Simulation summary

Q: What does r²SCAN+D3(BJ) give for a free-standing 2D crystal of BiBrSe (P3m1) (4 layers) (remark: doubtful)?
A: The electron affinity is 4.4 eV.

Task: estimate the vdW-DF3-opt2 result for the (010) face of Te₃TiZr (P2₁/m) (7.6 Å film).
Answer: electron affinity 4.7 eV

Task: estimate the rVV10 result for a sheet of Hf2PtSe4Te2 (Cm) (2 layers) (remark: doubtful).
Answer: electron affinity 4.7 eV

Task: estimate the LDA result for the (110) surface of Cu2HgGeSe2Te2 (Fmm2) (11.9 Å film).
Answer: electron affinity 4.5 eV

Task: estimate the HSE06 result for the (100) face of ClMnO₃Sr₂ (P4/nmm) (3.9 Å film).
Answer: electron affinity 3.5 eV

Q: What does r2SCAN give for a free-standing 2D crystal of CaCl₆Mn?
A: The electron affinity is 6.2 eV.

Task: estimate the HSE06 result for the (11-20) face of F₆MnSr (R-3m) (10.7 Å film).
Answer: electron affinity 5.7 eV

Task: estimate the r2SCAN result for the (100) face of KCO₂H (Cmcm) (8.8 Å film).
Answer: electron affinity 2.3 eV